r2SCAN+rVV10 predicts that wurtzite CdSe (P63mc) has an elastic shear modulus of 14.0 GPa, a Young's modulus (Y) of 38.8 GPa, a Poisson ratio of 0.38, a density of 5.59 g/cm3, a bulk modulus B of 53.9 GPa and an A^U of 0.22. Experimentally, it has a shear modulus of 15.3 GPa, a Young's modulus of 50 GPa, a Poisson's ratio of 0.37, a density of 5684 kg/m³ (hexagonal, single crystal, 298 K) and a bulk modulus of 53 GPa.
r2SCAN+U shifted to the HSE06 gap gives MnSiO3 (I41/a) a direct absorption edge (α = 1 μm⁻¹) of 4.96 eV, a theoretical absorption onset energy minus bandgap of 0.81 eV, a direct absorption edge (α = 10 μm⁻¹) of 6.78 eV, a direct-transition absorption coefficient α(589 nm) of 0.00 per μm and a maximum theoretical PV efficiency for a 0.5-micrometer-thick absorber (direct absorption only) of 0.0 %.
DFT (r2SCAN) gives Ca2PdAl6 (#164) a small-sphere absorption in water over the 400–700 nm range of 15 μm²/μm³ and a small-sphere absorption in water over the 700–1350 nm range of 4.1 μm²/μm³.
DFT (r2SCAN) predicts that TiPt2Zn (#59) has a mean Ti Bader volume of 9.1 Å^3, a mean Pt Bader volume of 19.4 Å^3 and a mean Zn Bader volume of 11.0 Å^3.